First-principles data

- baddeleyite-type hafnia, nearest-neighbor Si_{Hf}–F_{i} pair, charge -1: r2SCAN q_Bader(O) for one atom 3.7 Å from the defect center (lower of 2 distinct values at this distance) -1.36 e, net Bader charge of one oxygen atom located 3.7 Å from the center of the defect, for the higher-valued of 2 kinds of site there -1.28 e, atoms-in-molecules (AIM) charge of one oxygen atom 4.4 Å from the defect's center -1.28 e
- hydroxylated α-quartz SiO2(0001) (9.7 geminal OH/nm²), surface O atom (bonded to H and Si; accepting an H bond from O, donating an H bond to O; 0.3 Å below the surface's top heavy atom; one of 14 alike): r²SCAN on r²SCAN+rVV10 geometries ground-state partial charge on O from Bader analysis -1.51 e, final-state partial charge on O from Bader analysis, including the charge of the core hole -0.88 e, range (max − min) of O 1s shifts over like atoms in the initial-state approximation 0.16 eV
- monoclinic zirconium dioxide (P2_1/c, #14), Cd_{Zr}, charge -2, atom: O with 2 Zr at 1.97 to 2.07 Å and 1 Cd at 2.20 Å, 2.2 Å from the defect: r2SCAN ground-state q_Bader(O) -1.26 e, change in O Bader charge relative to the perfect crystal 0.04 e
- alpha-Al2O3 (R-3c), C on Al's site next to Zn on Al's site, charge 0: r2SCAN atoms-in-molecules (AIM) charge of one oxygen atom 0.9 Å from the defect's center -1.34 e, atoms-in-molecules (AIM) charge of one oxygen atom 1.9 Å from the defect's center -1.39 e, atoms-in-molecules (AIM) charge of one oxygen atom 2.0 Å from the defect's center -1.63 e, atoms-in-molecules (AIM) charge of one oxygen atom 2.2 Å from the defect's center -1.60 e, q_Bader(O) for one atom 2.7 Å from the defect center (lower of 2 distinct values at this distance) -1.62 e, net Bader charge of one oxygen atom located 2.7 Å from the center of the defect, for the higher-valued of 2 kinds of site there -1.41 e
- monoclinic InGaZnO4 (IGZO) (P2/m, #10), nearest-neighbor Sn_{In}–V_{Ga} pair, Ga and Zn ordered in rows, charge -2, on the In site with 6 O at 2.17 to 2.23 Å: r2SCAN atoms-in-molecules (AIM) charge of one oxygen atom 3.8 Å from the defect's center -1.31 e, atoms-in-molecules (AIM) charge of one gallium atom 4.0 Å from the defect's center 1.93 e, atoms-in-molecules (AIM) charge of one oxygen atom 4.3 Å from the defect's center -1.29 e, mean QTAIM charge q(Zn) of 2 atoms 4.6 Å from the centre of the defect 1.34 e
- MgO (magnesium oxide), O_{i}, charge 0, atom: O with 1 O at 1.43 Å and 3 Mg at 1.92 Å, part of the defect: r2SCAN ground-state q_Bader(O) -0.85 e, change in O Bader charge relative to the perfect crystal 0.82 e
- beta-Ga2O3 (C2/m), Sb on Ga's site, charge 0, on the Ga site with 6 O at 1.94 to 2.07 Å: r2SCAN mean QTAIM charge q(O) of 3 atoms 2.1 Å from the centre of the defect -1.31 e, atoms-in-molecules (AIM) charge of one oxygen atom 2.2 Å from the defect's center -1.31 e, mean QTAIM charge q(O) of 2 atoms 2.4 Å from the centre of the defect -1.30 e, mean QTAIM charge q(Ga) of 2 atoms 3.1 Å from the centre of the defect 2.00 e, mean QTAIM charge q(Ga) of 2 atoms 3.2 Å from the centre of the defect 1.99 e, mean QTAIM charge q(O) of 2 atoms 3.3 Å from the centre of the defect -1.30 e
- bixbyite In2O3 (Ia-3), Ga on In's site next to a vacancy of In, charge -3, on the In site with 6 O at 2.18 Å and the In site with 6 O at 2.13 to 2.23 Å, atom: O with 1 Ga at 1.87 Å and 2 In at 2.12 to 2.15 Å, 1.9 Å from the defect: r2SCAN ground-state q_Bader(O) -1.27 e, change in O Bader charge relative to the perfect crystal 0.02 e
- hexagonal La2O3 with a bare (0001) surface, surface O atom (bonded to 4 La; 0.7 Å below the adsorbate-free surface's top heavy atom) beside reacted MeOH (split into CH3O (on La) and H (on La and O)), coverage 0.83 per nm²: r²SCAN on r²SCAN+rVV10 geometries (remark: other products may be lower) ground-state partial charge on O from Bader analysis -1.36 e
- clean Mo(110) surface, O atom (bonded to 2 H, and to Mo of the surface) of intact adsorbed H2O, coverage 0.89 per nm²: r²SCAN on r²SCAN+rVV10 geometries (remark: at best metastable, as a reacted form is lower) ground-state partial charge on O from Bader analysis -1.32 e, final-state partial charge on O from Bader analysis, including the charge of the core hole -1.05 e, adsorbate's uptake of Bader electrons in response to core ionisation (overstates the charge transfer) 0.61
- clean Ru(0001) surface, O atom (in C2H3O; bonded to C, and to Ru of the surface) of reacted MeCHO (split into C2H3O (on Ru) and H (on Ru)), coverage 0.99 per nm²: r²SCAN on r²SCAN+rVV10 geometries (remark: other products may be lower) ground-state partial charge on O from Bader analysis -1.11 e, final-state partial charge on O from Bader analysis, including the charge of the core hole -0.75 e, adsorbate's uptake of Bader electrons in response to core ionisation (overstates the charge transfer) 0.81
- hafnon (hafnium silicate), nearest-neighbor V_{O}–V_{Si} pair, charge -2: r2SCAN atoms-in-molecules (AIM) charge of one oxygen atom 5.5 Å from the defect's center -1.49 e
- cassiterite (tin dioxide), nearest-neighbor Ga_{Sn}–Nb_{Sn} pair, charge 0: r2SCAN mean QTAIM charge q(O) of 2 atoms 1.3 Å from the centre of the defect -1.21 e, mean QTAIM charge q(O) of 2 atoms 2.5 Å from the centre of the defect -1.27 e, mean QTAIM charge q(O) of 2 atoms 2.6 Å from the centre of the defect -1.26 e, mean QTAIM charge q(O) of 2 atoms 3.3 Å from the centre of the defect -1.29 e, mean QTAIM charge q(O) of 2 atoms 3.5 Å from the centre of the defect -1.28 e, mean QTAIM charge q(O) of 2 atoms 3.9 Å from the centre of the defect -1.29 e
- Si0.5Ge0.5(100) with Si–OH and Ge–H on every dimer, alternating sides along the dimer row, surface O atom (bonded to H and Si, and to Mo of the adsorbate; 0.1 Å below the adsorbate-free surface's top heavy atom) beside intact adsorbed MoO2Cl2, coverage 0.82 per nm²: r²SCAN on r²SCAN+rVV10 geometries (remark: one random arrangement of the alloy; at best metastable, as a reacted form is lower) ground-state partial charge on O from Bader analysis -1.47 e, final-state partial charge on O from Bader analysis, including the charge of the core hole -0.98 e